compound & case & theory & remark & result \\
\hline
ZrO2 (polar orthorhombic Pca2₁) doped with Mn on 6.25% of the cation sublattice and charge-balanced by vacancies on 3.12% of O sites & no applied stress, one quasirandom Zr30Mn2O62 supercell, single-domain homogeneous reversal by way of the T phase (P4_2/nmc) & r²SCAN+rVV10 & not checked against measurements & relative energy of the reversed state (initial state = 0, dopants not redistributed) 18.5 meV per formula unit; switched charge density along c divided by two (Ps) 45.2 μC cm⁻² \\
Pca2₁ ZrO2 with 6.25% Ge on the cation sites & σ = 0, one Zr30Ge2O64 SQS supercell, coherent polarization reversal with polar/spacer layer exchange & r²SCAN & not checked against measurements & relative energy of the reversed state (initial state = 0, dopants not redistributed) 0.0 meV per formula unit; switched charge density along c divided by two (Ps) 40.3 μC cm⁻² \\
polar orthorhombic HfO2 (space group Pca2_1) with 12.5% of the cations replaced by La and 6.25% of the anions replaced by F & σ = 0, one Hf28La4O60F4 SQS supercell, coherent polarization reversal with polar/spacer layer exchange & GGA-PBEsol & not checked against measurements & relative energy of the reversed state (initial state = 0, dopants not redistributed) 67.9 meV per formula unit; switched charge density along c divided by two (Ps) 43.9 μC cm⁻² \\
Pca21-phase HfO2 doped with 6.25% Al and 3.12% Si (cation-site basis) and containing 1.56% compensating O vacancies (O-site basis) & σ = 0, one Hf29Al2SiO63 SQS supercell, coherent polarization reversal with polar/spacer layer exchange & LDA & not checked against measurements & relative energy of the reversed state (initial state = 0, dopants not redistributed) 23.4 meV per formula unit; switched charge density along c divided by two (Ps) 40.9 μC cm⁻² \\
Pca2₁ HfO2 with 6.25% Si on the cation sites & +2% biaxially strained (111) film, disorder represented by a single Hf30Si2O64 SQS, concerted polarization flip, polar and spacer layers exchanging roles & r²SCAN+rVV10 & not checked against measurements; the polar phase is strongly distorted & relative energy of the reversed state (initial state = 0, dopants not redistributed) -4.8 meV per formula unit; switched charge density along c divided by two (Ps) 29.8 μC cm⁻²; Ps along the film normal 17.1 μC cm⁻² \\
ZrO2:(Gd,Ta) in the polar Pca2₁ phase, on 6.25% and 6.25% of cation sites respectively & no applied stress, one quasirandom Zr28Gd2Ta2O64 supercell, single-domain homogeneous reversal by way of the T phase (P4_2/nmc) & GGA-PBEsol & not checked against measurements & relative energy of the reversed state (initial state = 0, dopants not redistributed) -4.0 meV per formula unit; switched charge density along c divided by two (Ps) 53.5 μC cm⁻² \\
substoichiometric polar Pca2_1 ZrO2 with uncompensated oxygen vacancies occupying 4.69% of the O sublattice & mechanically free Zr32O61 cell, single-domain switching, spacer layers turning polar and polar layers nonpolar & r²SCAN+rVV10 & not checked against measurements; an electronic state is unsure; a structure wasn't relaxed in its final electronic state & relative energy of the reversed state (initial state = 0, dopants not redistributed) 23.2 meV per formula unit \\
HfO2:(Gd,Nb) in the polar Pca2₁ phase, on 6.25% and 6.25% of cation sites respectively & no applied stress, one quasirandom Hf28Gd2Nb2O64 supercell, single-domain homogeneous reversal by way of the T phase (P4_2/nmc) & r²SCAN & not checked against measurements & relative energy of the reversed state (initial state = 0, dopants not redistributed) -3.6 meV per formula unit; switched charge density along c divided by two (Ps) 51.4 μC cm⁻² \\
polar orthorhombic (Pca21) Hf0.5Zr0.5O2 with C on 3.12% of the cation sites & stress-free, one quasi-random Zr16Hf15CO64 cell, uniform polarization reversal with oxygen crossing the cation planes, through Pbcm & LDA & not checked against measurements & relative energy of the reversed state (initial state = 0, dopants not redistributed) -0.1 meV per formula unit; switched charge density along c divided by two (Ps) 69.4 μC cm⁻² \\
polar orthorhombic (Pca21) Hf0.5Zr0.5O2 with Sc on 6.25% of the cation sites and compensating vacancies on 1.56% of the O sites & (111) film at -3% biaxial strain, one quasi-random Hf15Zr15Sc2O63 cell, uniform polarization reversal through the tetragonal structure & LDA & not checked against measurements & relative energy of the reversed state (initial state = 0, dopants not redistributed) 1.6 meV per formula unit; switched charge density along c divided by two (Ps) 56.1 μC cm⁻² \\
polar orthorhombic (Pca21) HfO2 with Sc on 6.25% of the cation sites and Nb on 6.25% of the cation sites & stress-free, one quasi-random Hf28Sc2Nb2O64 cell, uniform polarization reversal with the polar and spacer layers swapping roles & r²SCAN+rVV10 & not checked against measurements & relative energy of the reversed state (initial state = 0, dopants not redistributed) 1.2 meV per formula unit; switched charge density along c divided by two (Ps) 54.5 μC cm⁻² \\
Pca2₁ Hf0.5Zr0.5O2 with 6.25% Si on the cation sites & -1% biaxially strained (111) film, disorder represented by a single Hf15Zr15Si2O64 SQS, concerted polarization flip, polar and spacer layers exchanging roles & GGA-PBEsol & not checked against measurements & relative energy of the reversed state (initial state = 0, dopants not redistributed) 2.0 meV per formula unit; switched charge density along c divided by two (Ps) 43.1 μC cm⁻² \\
ZrO2 (polar orthorhombic Pca2₁) doped with Sc on 6.25% of the cation sublattice and charge-balanced by vacancies on 1.56% of O sites & uniform cation-plane-crossing switching path through Pbcm (oxygen crosses), (001) film, ε_biax = -2%, one quasirandom Zr30Sc2O63 cell & LDA & not checked against measurements & relative energy of the reversed state (initial state = 0, dopants not redistributed) 1.4 meV per formula unit; switched charge density along c divided by two (Ps) 66.8 μC cm⁻² \\
HfO2 (polar orthorhombic Pca2₁) doped with Lu on 6.25% of the cation sublattice and charge-balanced by vacancies on 1.56% of O sites & σ = 0, one Hf30Lu2O63 SQS supercell, coherent polarization reversal with polar/spacer layer exchange & r²SCAN+rVV10 & not checked against measurements & relative energy of the reversed state (initial state = 0, dopants not redistributed) 13.4 meV per formula unit; switched charge density along c divided by two (Ps) 50.1 μC cm⁻² \\
HfO2 (polar orthorhombic Pca2₁) doped with Fe on 6.25% of the cation sublattice and charge-balanced by vacancies on 1.56% of O sites & σ = 0, one Hf30Fe2O63 SQS supercell, coherent polarization reversal with polar/spacer layer exchange & r²SCAN & not checked against measurements & relative energy of the reversed state (initial state = 0, dopants not redistributed) 12.4 meV per formula unit; switched charge density along c divided by two (Ps) 47.6 μC cm⁻² \\
polar orthorhombic (Pca21) Hf0.5Zr0.5O2 with Mg on 3.12% of the cation sites and compensating vacancies on 1.56% of the O sites & (111) film at +2% biaxial strain, one quasi-random Zr16Hf15MgO63 cell, uniform polarization reversal with the polar and spacer layers swapping roles & LDA & not checked against measurements & relative energy of the reversed state (initial state = 0, dopants not redistributed) 14.6 meV per formula unit; switched charge density along c divided by two (Ps) 48.2 μC cm⁻² \\
ZrO2 (polar orthorhombic Pca2₁) doped with Gd on 6.25% of the cation sublattice and charge-balanced by vacancies on 1.56% of O sites & (001) layer under equibiaxial strain of +2%, one Zr30Gd2O63 special quasi-random cell, domain-wall-free polarization reversal through the tetragonal phase & GGA-PBEsol & not checked against measurements; the tetragonal structure is no minimum here, so the path may pass by others & relative energy of the reversed state (initial state = 0, dopants not redistributed) 11.6 meV per formula unit; switched charge density along c divided by two (Ps) 42.4 μC cm⁻² \\
Pca2₁ HfO2 with 12.5% Ce on the cation sites & σ = 0, one Hf28Ce4O64 SQS supercell, coherent polarization reversal with polar/spacer layer exchange & LDA & not checked against measurements & relative energy of the reversed state (initial state = 0, dopants not redistributed) 6.1 meV per formula unit; switched charge density along c divided by two (Ps) 50.7 μC cm⁻² \\
Pca2₁ ZrO2 with 3.12% Sn on the cation sites & σ = 0, one Zr31SnO64 SQS supercell, coherent polarization reversal with polar/spacer layer exchange & r²SCAN+rVV10 & not checked against measurements & relative energy of the reversed state (initial state = 0, dopants not redistributed) -0.1 meV per formula unit; switched charge density along c divided by two (Ps) 52.7 μC cm⁻² \\
polar orthorhombic (Pca21) HfO2 with Sc on 6.25% of the cation sites and F on 3.12% of the anion sites & stress-free, one quasi-random Hf30Sc2O62F2 cell, uniform polarization reversal with the polar and spacer layers swapping roles & r²SCAN & not checked against measurements & relative energy of the reversed state (initial state = 0, dopants not redistributed) 33.6 meV per formula unit; switched charge density along c divided by two (Ps) 50.0 μC cm⁻² \\
Pca2₁ Hf0.25Zr0.75O2 with 3.12% Ce on the cation sites & σ = 0, one Zr24Hf7CeO64 SQS supercell, coherent polarization reversal with polar/spacer layer exchange & GGA-PBEsol & not checked against measurements & relative energy of the reversed state (initial state = 0, dopants not redistributed) -0.9 meV per formula unit; switched charge density along c divided by two (Ps) 53.1 μC cm⁻² \\
ZrO2:(In,Ta) in the polar Pca2₁ phase, on 12.5% and 12.5% of cation sites respectively & σ = 0, one Zr24In4Ta4O64 SQS supercell, coherent polarization reversal with polar/spacer layer exchange & r²SCAN+rVV10 & not checked against measurements & relative energy of the reversed state (initial state = 0, dopants not redistributed) 0.0 meV per formula unit; switched charge density along c divided by two (Ps) 53.2 μC cm⁻² \\
Pca2₁ Hf0.5Zr0.5O2 with 3.12% Ti on the cation sites & σ = 0, one Zr16Hf15TiO64 SQS supercell, coherent polarization reversal with polar/spacer layer exchange & r²SCAN+rVV10 & not checked against measurements & relative energy of the reversed state (initial state = 0, dopants not redistributed) 0.3 meV per formula unit; switched charge density along c divided by two (Ps) 53.8 μC cm⁻² \\
substoichiometric polar Pca2_1 Hf0.25Zr0.75O2 with uncompensated oxygen vacancies occupying 4.69% of the O sublattice & σ = 0, one Zr24Hf8O61 SQS supercell, coherent polarization reversal with polar/spacer layer exchange & r²SCAN & not checked against measurements; an electronic state is unsure & relative energy of the reversed state (initial state = 0, dopants not redistributed) 23.0 meV per formula unit \\
ZrO2:(Sc,Nb) in the polar Pca2₁ phase, on 3.12% and 3.12% of cation sites respectively & σ = 0, one Zr30ScNbO64 SQS supercell, coherent polarization reversal with polar/spacer layer exchange & r²SCAN+rVV10 & not checked against measurements & relative energy of the reversed state (initial state = 0, dopants not redistributed) -0.3 meV per formula unit; switched charge density along c divided by two (Ps) 53.6 μC cm⁻² \\
ZrO2 (polar orthorhombic Pca2₁) doped with Mg on 3.12% of the cation sublattice and charge-balanced by vacancies on 1.56% of O sites & (001) layer under equibiaxial strain of +2%, one Zr31MgO63 special quasi-random cell, domain-wall-free polarization reversal through the tetragonal phase & GGA-PBEsol & not checked against measurements; the tetragonal structure is no minimum here, so the path may pass by others & relative energy of the reversed state (initial state = 0, dopants not redistributed) 6.6 meV per formula unit; switched charge density along c divided by two (Ps) 42.7 μC cm⁻² \\
Pca21-phase Hf0.5Zr0.5O2 doped with 3.12% Ga and 3.12% Sc (cation-site basis) and containing 1.56% compensating O vacancies (O-site basis) & σ = 0, one Hf15Zr15GaScO63 SQS supercell, coherent polarization reversal with polar/spacer layer exchange & LDA & not checked against measurements & relative energy of the reversed state (initial state = 0, dopants not redistributed) 22.0 meV per formula unit; switched charge density along c divided by two (Ps) 51.1 μC cm⁻² \\
polar orthorhombic (Pca21) HfO2 with uncompensated vacancies on 1.56% of the O sites & (111) film at 0% biaxial strain, Hf32O63 cell, uniform polarization reversal with the polar and spacer layers swapping roles & r²SCAN+rVV10 & not checked against measurements & relative energy of the reversed state (initial state = 0, dopants not redistributed) 8.3 meV per formula unit; switched charge density along c divided by two (Ps) 54.6 μC cm⁻²; Ps along the film normal 31.8 μC cm⁻² \\
Pca21-phase Hf0.5Zr0.5O2 doped with 3.12% Y and 3.12% Ga (cation-site basis) and containing 1.56% compensating O vacancies (O-site basis) & σ = 0, one Hf15Zr15YGaO63 SQS supercell, coherent polarization reversal with polar/spacer layer exchange & r²SCAN+rVV10 & not checked against measurements & relative energy of the reversed state (initial state = 0, dopants not redistributed) 13.1 meV per formula unit; switched charge density along c divided by two (Ps) 48.1 μC cm⁻² \\
polar orthorhombic (Pca21) ZrO2 with Y on 12.5% of the cation sites and Mo on 6.25% of the cation sites & stress-free, one quasi-random Zr26Y4Mo2O64 cell, uniform polarization reversal through the tetragonal structure & r²SCAN+rVV10 & not checked against measurements & relative energy of the reversed state (initial state = 0, dopants not redistributed) 0.7 meV per formula unit; switched charge density along c divided by two (Ps) 45.1 μC cm⁻² \\
polar orthorhombic (Pca21) Hf0.5Zr0.5O2 with Ge on 6.25% of the cation sites and uncompensated vacancies on 1.56% of the O sites & stress-free, one quasi-random Hf15Zr15Ge2O63 cell, uniform polarization reversal with the polar and spacer layers swapping roles & r²SCAN+rVV10 & not checked against measurements & relative energy of the reversed state (initial state = 0, dopants not redistributed) 17.9 meV per formula unit; switched charge density along c divided by two (Ps) 44.9 μC cm⁻² \\
polar orthorhombic ZrO2 (space group Pca2_1) with 3.12% of the cations replaced by Al and 1.56% of the anions replaced by F & σ = 0, one Zr31AlO63F SQS supercell, coherent polarization reversal with polar/spacer layer exchange & r²SCAN & not checked against measurements & relative energy of the reversed state (initial state = 0, dopants not redistributed) 14.4 meV per formula unit; switched charge density along c divided by two (Ps) 46.8 μC cm⁻² \\